First-principles data

- MnAl2SnO6 in R3: MACE-MPA-0 (machine-learned potential) average volume per atom 10.5 Å³ per atom
- Ca2Si3O8 in C2/m, +1% (001) biaxial strain, out-of-plane dimension fixed: HSE06+BSE reflectance (589 nm) 8.677 %, 589 nm refractive index 1.835